| compound | case | functional | remark | result |
|---|---|---|---|---|
| Mn_Sc at the Al<sub>3</sub>Sc(111)//Ru(0001) CSL interface | substituting on the most open Sc site, one solute atom per 0.87 nm², matched at 3:13 surface cells, rotated by 16.1°, Ru strained by 2.7% and 2.7% | r2SCAN | not checked against measurements; an idealized interface, with no sites tried inside the Ru | segregation energy relative to a substitutional site in bulk Al<sub>3</sub>Sc (negative = favorable segregation) -0.16 eV |
| P substituting for Al at the coincidence interface of Al3Sc(111) with Si-terminated 3C-SiC(111) | one solute atom per 1.16 nm², matched at 4:13 surface cells, rotated by 13.9°, SiC strained by 4.1% and 4.1% | r2SCAN | not checked against measurements; an idealized interface, with no sites tried inside the SiC | E<sub>seg</sub> at the most stable segregation site, relative to a substitutional site in bulk Al<sub>3</sub>Sc (negative if bound) -1.11 eV |
| Al-site Mg at the Σ11 (113) symmetric grain boundary ([1-10] tilt axis) of L12-type Al<sub>3</sub>Sc | substituting for Al 3.8 Å from the boundary plane, one solute atom per 1.11 nm² | r2SCAN | not checked against measurements | segregation energy relative to a substitutional site in bulk Al<sub>3</sub>Sc (negative = favorable segregation) 0.01 eV |